formula  symmetry  system  theory  remark  result
Bi2Ba2O7  No. 12  -  DFT (r2SCAN)  -  shortest center-to-vertex distance in the Ba coordination polyhedron 2.574 Å; d_max from Ba to its first coordination shell 2.748 Å
UBa2P2O10  No. 12  -  hybrid DFT (HSE06)  -  shortest center-to-vertex distance in the Ba coordination polyhedron 2.660 Å; d_max from Ba to its first coordination shell 3.333 Å
Ruddlesden-Popper ZrBa2O4  No. 139  under +1.5% shear between [001] and [100]  hybrid DFT (HSE06)  doubtful: two programs disagree under PBEsol  shortest center-to-vertex distance in the Ba coordination polyhedron 2.623 Å